Calculated properties

| compound | case | theory | total magnetization of the cell [μB] | largest atomic spin magnetic moment [μB] |
|---|---|---|---|---|
| Cu2CrSe4 | Ga substituting for Cu in a sheet, 1 in 8 | r²SCAN | 2 | 1.532 |